Calculated properties

r2SCAN gives MgSc4Ag (P4/mmm) a ΔHf of -0.08 eV atom⁻¹.

SCAN+rVV10 predicts that GaHf5 (No. 65) (remark: doubtful: it includes the strain energy of another functional's geometry) has a ΔHf of -0.17 eV atom⁻¹.

LDA gives TiCu2Ag2Al (Amm2) (remark: doubtful: it includes the strain energy of another functional's geometry) a ΔHf of -0.12 eV atom⁻¹.

r2SCAN gives Ba2GeTe4 (P21/m) a ΔHf of -1.24 eV atom⁻¹.

r2SCAN+D4 gives a sheet of AgBrCl (No. 11) (1-layer) a ΔHf of -0.44 eV atom⁻¹.

r2SCAN+SOC predicts that AlMo5Nb6 (No. 71) (remark: doubtful: it includes the strain energy of another functional's geometry) has a ΔHf of -0.17 eV atom⁻¹.

HSE06 gives CuZnCdInS4 (I-4) a ΔHf of -0.73 eV atom⁻¹.

r2SCAN predicts that Ru2V5 (No. 12) has a ΔHf of -0.36 eV atom⁻¹.

PBEsol predicts that Ta2NbW2Mo4 (C2/m) has a ΔHf of -0.13 eV atom⁻¹.

HSE06 gives Ni6HfGe6 (No. 191) (remark: doubtful: it includes the strain energy of another functional's geometry) a ΔHf of -0.37 eV atom⁻¹.

PBEsol predicts that ordered Hf0.5Ti0.5NiSi0.25Ge0.75 (No. 8) has a ΔHf of -0.78 eV atom⁻¹.

MACE-MPA-0 (machine-learned potential) predicts that ordered Mo0.5W0.5Ni3Ga2 (No. 139) has a ΔHf of -0.25 eV atom⁻¹.

r2SCAN predicts that ordered SrCaSi0.5Ge0.5 (No. 74) has a ΔHf of -0.58 eV atom⁻¹.

PET-MAD-S 1.6+D3(BJ) (machine-learned potential) predicts that ordered LiBa0.5Sr0.5Sb (No. 164) has a ΔHf of -1.17 eV atom⁻¹.

LDA gives cherepanovite (rhodium monoarsenide) (remark: doubtful: it includes the strain energy of another functional's geometry) a ΔHf of -0.50 eV atom⁻¹.

GAM predicts that BiSn2Ag (No. 63) (remark: doubtful: it includes the strain energy of another functional's geometry) has a ΔHf of 0.11 eV atom⁻¹.

PET-MAD-S 1.6 (machine-learned potential) predicts that spinel magnesium scandium selenide has a ΔHf of -1.84 eV atom⁻¹.

LDA predicts that Hf3Ba3AsP5 (No. 8) (remark: doubtful: it includes the strain energy of another functional's geometry) has a ΔHf of -1.14 eV atom⁻¹.

WC gives AlGa2Ca4 (No. 166) (remark: doubtful: it includes the strain energy of another functional's geometry) a ΔHf of -0.33 eV atom⁻¹.

PBEsol gives Hf3Nb3GeSi2 (No. 189) a ΔHf of -0.54 eV atom⁻¹.

r2SCAN+D3(BJ)-ATM predicts that La2Pd2Ge (P4/mbm) has a ΔHf of -0.85 eV atom⁻¹.

r2SCAN-L predicts that ordered Pb2Sn0.5Ge0.5Br6 (No. 12) (remark: doubtful: it includes the strain energy of another functional's geometry) has a ΔHf of -1.03 eV atom⁻¹.

HSE06 predicts that Li2MgZnN2 (R3m) has a ΔHf of -0.49 eV atom⁻¹.

LDA gives ordered TaW0.5Mo0.5 (No. 99) (remark: doubtful: it includes the strain energy of another functional's geometry) a ΔHf of -0.09 eV atom⁻¹.

r2SCAN predicts that Al3Ga4N7 (No. 8) has a ΔHf of -1.06 eV atom⁻¹.

PBEsol predicts that TlCs2Cl5 (No. 107) has a ΔHf of -1.45 eV atom⁻¹.

rev-vdW-DF2 gives Te4O6Cl3F (No. 1) a ΔHf of -1.13 eV atom⁻¹.

rVV10 gives TaHf3S2Se6 (No. 10) a ΔHf of -1.22 eV atom⁻¹.

HSE06 gives ordered Rb0.5K2.5As (No. 156) (remark: doubtful: it includes the strain energy of another functional's geometry) a ΔHf of -0.36 eV atom⁻¹.

PBEsol gives Al3NiPtPdZr3 (No. 174) a ΔHf of -0.84 eV atom⁻¹.

r2SCAN gives SnGe2 (I41/amd) a ΔHf of 0.05 eV atom⁻¹.

PBEsol gives ordered Hf0.75Ti0.25TaCr (No. 10) a ΔHf of 0.17 eV atom⁻¹.